Computed values

A complex of Cu in an interstitial position and Sc substituting for Hf in monoclinic HfO2 (P21/c) (charge +1, spin 1/2, about C1 symmetry, nucleus: O with 1 Cu at 1.91 Å and 3 Hf at 2.13 to 2.20 Å, 1.91 Å from the atom with the most spin) was studied in r2SCAN on HSE06 geometries, where its eQV_zz/h at the ¹⁷O nucleus equals -3.26 MHz and its spin-up minus spin-down electron count in the atom's Voronoi cell equals 0.099 electrons.